Computed values

Ta₂WCu(110) (P4/mmm), 9.2 Å film by HSE03 → density of states N(E) averaged over approximately E_F ± 0.2 eV 0.669 states/eV per atom
Ca₂BN₂F(001) (Pnma), 5.0 Å film by r²SCAN+D4 → CBM depth below vacuum 2.09 eV
Zr₂NiCu(010) (P2₁/m), 4.1 Å film by mBEEF (remark: doubtful: it includes the strain energy of another functional's geometry) → E_surf 1.72 J/m^2
HfPtNiIn, (110)-cut slab, about 9 Å thick, with Cd for the outermost In by PBEsol → average nearest-neighbor distance ⟨d_NN⟩ 2.637 Å, thickness d from the bottommost to the topmost atom 7.156 Å, nearest-neighbour distance from a substitution site to the rest of the slab 2.805 Å
CoCu₃Al₄(110) (P4/mmm), 6.2 Å film by r2SCAN → work function φ 4.69 eV
PbSnSSe (R3̄m) by HISS → computed energy gap 0.36 eV
ZrNi4In (F-43m), Au substituting for Ni, 1 in 16 by r2SCAN → ΔE_sub 0.46 eV
W₂IrRh(110) (P4/mmm), 5.8 Å film by r²SCAN+SOC → density of states N(E) averaged over approximately E_F ± 0.2 eV 0.844 states/eV per atom
BaRh₂GeP(100) (I4mm), 6.0 Å film by HSE06 → density of states N(E) averaged over approximately E_F ± 0.2 eV 0.354 states/eV per atom
Pd₅Au(010) (C2/m), 12.4 Å film by HSE06 (remark: doubtful: it includes the strain energy of another functional's geometry) → E_surf 1.54 J/m^2
Zn₂SeTe(110) (I4̄2d), 10.4 Å film by HSE06 → average nearest-neighbor distance ⟨d_NN⟩ 2.481 Å, z_max − z_min of the slab's atomic positions 8.812 Å, shortest nearest-neighbor distance 2.389 Å
Bi₂CN₁₇ (P1), far pair by MS-PBEl → M_tot per cell 2 μ_B, largest on-site spin moment 0.368 μ_B
Ba₃Pd₄Zn₄ (I4̄3m) by PBEsol → lowest zone-centre optic mode frequency (negative when imaginary) 52.78 cm⁻¹
Sc4Ru3Si (P4/mmm), (110) surface, 6.9 Å film by optB88-vdW → density of states N(E) averaged over approximately E_F ± 0.2 eV 0.829 states/eV per atom
Sr2Au4Ga3Al (P-4m2), neutral Ga interstitial, 30-atom cell, from the pure elements by TM (remark: doubtful: it includes the strain energy of another functional's geometry) → formation energy 1.14 eV
Mg₃ZnO₄ (P4̄3m), neutral zinc on the magnesium site, 32-atom cell by PBEsol → computed widest band gap in the vicinity of the Fermi level 2.377 eV, computed energy gap between occupied and unoccupied states 2.377 eV
MgMnAu₂, (110)-cut slab, about 9 Å thick, with Cd for the outermost Mg by HSE06 → net magnetic moment μ 1.18 Bohr magnetons per atom
VIn₁₅ (Immm), close pair by r2SCAN → density of states N(E) averaged over approximately E_F ± 0.4 eV 0.467 states/eV per atom, spin polarisation in the vicinity of the Fermi level 8.12 %, M_tot per cell 6.143 μ_B, largest on-site spin moment 2.989 μ_B
NbIr, (101)-cut slab, about 9 Å thick, with Ta for the outermost Nb by HSE06 → work function φ 4.79 eV
NbSn₂S₄Se₂ (C2/m), isolated sheet, 3 layers by rVV10 → cleavage energy E_cl 0.36 J/m^2
NaAuPbTe₂ (P1̄) by PBEsol → computed widest band gap in the vicinity of the Fermi level 0.805 eV, computed energy gap between occupied and unoccupied states 0.805 eV
BaPd6Sb4 (P-6m2), Ge substituting for Sb (9-fold site), 1 in 12 by r²SCAN-L (remark: doubtful: it includes the strain energy of another functional's geometry) → ΔE_sub 0.15 eV
BaPdZnAl (R3m), (11-20) surface, 6.5 Å film by r²SCAN+SOC → work function φ 2.31 eV
YNi₂Cu₄, (101)-cut slab, about 8 Å thick (on the ordered crystal's own axes), with Ag for the outermost Cu by rev-vdW-DF2 → work function φ 4.82 eV